DFT results

formula; symmetry; case; theory; remark; work function [eV]; expt.
TaSn3Se8; -; In substituting for Sn (site 1 of 2) in a sheet, 1 in 6; r2SCAN; -; 5.66; -
tetragonal WGeSi(100) surface; I4mm, no. 107; 6.5 Å thick film; PBEsol; -; 4.91; -
beta-MoB2(11-20) surface; R-3m, no. 166; 9.1 Å thick film; PBEsol; -; 4.84; -
Ga5As3Sb2; C2; (100) surface, 4.7 Å film; PBE; -; 4.10; -
orthorhombic WIrO4(010) surface; Cmmm, no. 65; 6.8 Å thick film; PBE; -; 5.58; -
α-Al(111) surface; -; 7.0 Å thick film; PBEsol; -; 3.98; work function 4.25 eV (single crystal, (111) face, clean surface)
HfSi; -; (100) film, about 14 Å thick, with Sc for the outermost Hf; optB88-vdW; -; 2.65; -
GeSSe; P2/m; sheet, 4 layers; PBE+D3(BJ); -; 5.66; -
TaNb2N3; -; (10-10)-oriented film, thickness ≈ 7 Å, indexed as {11-20} in the underlying hexagonal cell, P substituted for the outermost N; HSEsol; doubtful: this k-mesh is coarse for a metal; 4.19; -
cubic LaB6(111) surface; Pm-3m, no. 221; 7.2 Å thick film; PW91; -; 4.37; work function 2.9 eV (single crystal, (111) face, thermionic and retarding methods)
cubic Sc2PtLi(110) surface; Fm-3m, no. 225; 7.0 Å thick film; PBE; -; 3.56; -
NbSSe; -; P substituting for Se in a sheet, 1 in 12; PBEsol; doubtful; 5.70; -
rock salt HfC(001) surface; Fm-3m, no. 225; 20.9 Å thick film; PBEsol; -; 4.17; HfC (Fm-3m): work function 3.47 eV (298 K)
tetragonal LiFeP(100) surface; P4/nmm, no. 129; 3.6 Å thick film; PBEsol; doubtful; 4.03; -
monoclinic ordered Zr0.5Ti0.5Si(010) surface; P2_1/m, no. 11; 7.4 Å thick film; PBE; -; 3.84; -
rhombohedral W4Re(0001) surface; R-3m, no. 166; 9.1 Å thick film; LDA; -; 4.30; -
VSnSeS3; -; sheet; PBEsol; -; 5.62; -
monoclinic AgCu2Sn(010) surface; P2_1/m, no. 11; 8.7 Å thick film; PBE+D3(BJ); -; 4.52; -
CoCuGeSi; Pmc21; (010) surface, 11.5 Å film; PBEsol; -; 4.08; -
GaSe; -; selenium-site arsenic (As_Se) in a sheet, site fraction 1/18; PBEsol; -; 5.51; -
orthorhombic AgCuIn4(110) surface; Cmme, no. 67; 4.7 Å thick film; optB88-vdW; -; 4.37; -
MnP-type NiGe(100) surface; -; 10.5 Å thick film; LDA; -; 4.87; -
IrCu; P4/mmm; (110) surface, 11.3 Å film; PBE; -; 5.22; -
VRuO4; Cmmm; (010) surface, 10.0 Å film; PBE; -; 6.19; -